In₅Al₇O₁₈ [Cm] by a search for surface states (r²SCAN) (remark: a learned potential puts a cut that couldn't be used 1.26 J/m² lower) → calculated intrusion of filled surface bands into the bulk gap 0.94 eV, calculated intrusion of empty surface bands into the bulk gap 0.55 eV